Computed values

- bilayer of GaSe-type GaInS2 (S-Ga-In-S from the bottom) on ZrS2 sliding from AbC AccA to AbC BaaB stacking, stacking listed bottom to top, anions in uppercase, layers strained to a common in-plane lattice constant: DFT (LDA) (remark: not checked against measurements) unit cell length a 3.634 angstrom, change in the electrostatic potential jump, upper minus lower vacuum -75.4 mV, switchable P_2D (half the absolute change in vertical dipole per area) 0.334 pC/m, sliding barrier per unit cell out of AbC AccA stacking 23.66 meV per unit cell, energy barrier per interface area for sliding out of AbC AccA stacking 2.069 meV/Å^2, sliding barrier per unit cell out of AbC BaaB stacking 5.37 meV per unit cell
- SiN(C(CH3)(NCH3))(CH3)* → Me-amd* + Si* on Co(0001), Me-amd: N,N'-dimethylacetamidinate: rev-vdW-DF2 (remark: this method missed its lab check) activation barrier relative to the adsorbed reactant 0.22 eV
- bond scission in MoO2Br2* giving MoOBr2* + O* on Si-terminated tetragonal MoSi2(112) after adsorption of an additional 16.9 Si atoms nm⁻², 1.24 nm² surface supercell: r2SCAN+rVV10//rev-vdW-DF2 (remark: the same calculation in rev-vdW-DF2 missed its lab check on clean surfaces' barriers; the layer has a lower arrangement that the search missed; the barrier may be too high, as the path starts above the reactants' lowest state; the surface itself rearranges; counts from the reactant's rearranged layer; the top may be too high, as its layer is in a higher form than the reactant's) E_a,app (from the gas-phase reactant) -2.36 eV, E_TS(covered) − E_TS(clean), both relative to the gas phase 0.96 eV
- Al replacing Hf in the TiN(001)/m-HfO2(010)/TiN(001) stack with 7.5 additional O per square nanometre, 8.5 angstrom from the electrode's outer atomic plane at interface no. 1, inside monoclinic HfO2, bonding partners 7 O, 9.4×10¹³ per square centimetre: LAK (remark: one site in one model) equilibrium defect charge state at the electrode's Fermi level -1 e, number of electrons the electrode gains from the defect, from Bader analysis -0.36, net atomic charge of Al from Bader analysis 2.60 e
- GaP, N–vacancy complex (N_{P}–V_{Ga}), charge -2, spin 1/2, about C1 symmetry, nucleus: N with 3 Ga at 1.91 Å, part of the defect, 4.11 Å from the atom with the most spin: PBEsol on HSE06 geometries isotropic hyperfine parameter A_iso of ¹⁴N -0.02 MHz, nitrogen-14 anisotropic hyperfine parameter (A∥ − a)/2 0.19 MHz, C_Q(¹⁴N) -3.26 MHz, spin density integrated over the atom's Voronoi cell 0.004 electrons
- Mg substituting for Al at the (112)[1-10] symmetric tilt grain boundary in θ-CuAl2, solute coverage of 1.21 nm⁻²: LAK + Landauer transport (remark: the same calculation in r2SCAN missed its lab check on pure metals' clean boundaries; may include another fault beside the boundary; a lower structure may exist; may not be converged) increase in resistance-area product over the clean boundary 0.022 fΩ m², area-specific resistance 0.635 fΩ m², ⟨R⟩, average electron reflection probability 38.2 %, G/A (Landauer) 0.6019 ×10¹⁵ S/m²
- ZnTe, Co-on-Zn substitution (Co_{Zn}), M_tot = 3 μ_B at q = 0, M_tot = 2 μ_B at q = -1: DFT-r2SCAN (remark: from an extrapolated curve; such barriers missed their lab check, and real ones can be far lower) classical barrier for electron capture at charge state 0 (configuration-coordinate diagram) 0.39 eV
- the reaction Ir(EtCp)(cod)(g) + AlH3(N(CH3)3)(g) → IrAl(s) + cyclo[C(CHCH3)CHCHCHCH](g) + N(CH3)3(g) + 4 C2H4(g), cod: 1,5-cyclooctadiene: r2SCAN+rVV10//rev-vdW-DF2 (remark: this method missed its lab check, putting depositions too far uphill) ΔE_elec of reaction 0.53 eV, ΔG at 200 °C with each gas at 1 bar -3.00 eV, ΔG at 300 °C with each gas at 1 bar -3.70 eV, ΔG at 400 °C with each gas at 1 bar -4.40 eV